At the r²SCAN level, a nitrogen substitutional on oxygen next to a nitrogen substitutional on oxygen in monoclinic Ga2O3 (charge +2, at a 3-fold site of O, Ci symmetry, atom: the other of the defect's two N, with 1 N and 2 Ga as neighbours) shows a largest principal self-force constant with all other atoms frozen of 65.5 eV/Å², a middle eigenvalue of the on-site force-constant matrix with all other atoms held fixed of 21.0 eV/Å² and an on-site IFC (softest axis, other atoms fixed) of 8.69 eV/Å².

According to r²SCAN, an antimony substitutional on silicon next to the fluorine interstitial in zinc blende Si0.5Ge0.5 (F-43m, #216) (an ordered alloy, charge 0, Cs symmetry, atom: the defect's F, with 1 Si as neighbours) (remark: the defect has a further local mode, which wasn't calculated) has a largest principal self-force constant with all other atoms frozen of 6.36 eV/Å², a middle eigenvalue of the on-site force-constant matrix with all other atoms held fixed of 4.52 eV/Å² and an on-site IFC (softest axis, other atoms fixed) of 3.93 eV/Å².

According to r²SCAN, a boron substitutional on aluminum next to a carbon substitutional on nitrogen in wurtzite AlN (P63mc, #186) (charge +2, Cs symmetry, atom: the defect's C, with 1 B, 1 N and 2 Al as neighbours) has a largest principal self-force constant with all other atoms frozen of 33.9 eV/Å², a middle eigenvalue of the on-site force-constant matrix with all other atoms held fixed of 12.2 eV/Å² and an on-site IFC (softest axis, other atoms fixed) of 8.41 eV/Å².

At the r²SCAN level, an arsenic substitutional on nitrogen next to the beryllium interstitial in wurtzite GaN (P63mc, #186) (charge +2, Cs symmetry, atom: the defect's Be, with 3 N and 6 Ga as neighbours) shows a largest principal self-force constant with all other atoms frozen of 15.5 eV/Å², a middle eigenvalue of the on-site force-constant matrix with all other atoms held fixed of 14.6 eV/Å² and an on-site IFC (softest axis, other atoms fixed) of 6.35 eV/Å².

At the r²SCAN level, C on O's site next to interstitial H in HfO2 (Pca21) (charge +1, at a 3-fold site of O, C1 symmetry, atom: the defect's H, with 1 C and 1 Hf as neighbours) shows a largest principal self-force constant with all other atoms frozen of 32.2 eV/Å², a middle eigenvalue of the on-site force-constant matrix with all other atoms held fixed of 5.22 eV/Å², an on-site IFC (softest axis, other atoms fixed) of 2.63 eV/Å² and an EZP(H) − EZP(D) in the harmonic approximation of 88 meV.

According to r²SCAN, C on Ge's site next to P on Ge's site in diamond-cubic Ge (Fd-3m) (at the measured lattice, charge -1, C3v symmetry, atom: the defect's C, with 3 Ge as neighbours) has a largest principal self-force constant with all other atoms frozen of 19.0 eV/Å², a middle eigenvalue of the on-site force-constant matrix with all other atoms held fixed of 18.9 eV/Å² and an on-site IFC (softest axis, other atoms fixed) of 1.90 eV/Å².

According to r²SCAN, O on P's site next to interstitial H in zinc-blende InP (F-43m) (charge +2, Cs symmetry, atom: the defect's O, with 1 H and 2 In as neighbours) (remark: the structure may be metastable in r2SCAN) has a largest principal self-force constant with all other atoms frozen of 47.2 eV/Å², a middle eigenvalue of the on-site force-constant matrix with all other atoms held fixed of 6.80 eV/Å² and an on-site IFC (softest axis, other atoms fixed) of 2.74 eV/Å².

At the r²SCAN level, a magnesium substitutional on aluminum next to a nitrogen substitutional on oxygen in rhombohedral AlLaO3 (R-3c, #167) (charge +2, C1 symmetry, atom: the defect's N, with 2 O, 1 Al and 2 La as neighbours) shows a largest principal self-force constant with all other atoms frozen of 27.2 eV/Å², a middle eigenvalue of the on-site force-constant matrix with all other atoms held fixed of 20.7 eV/Å² and an on-site IFC (softest axis, other atoms fixed) of 14.2 eV/Å².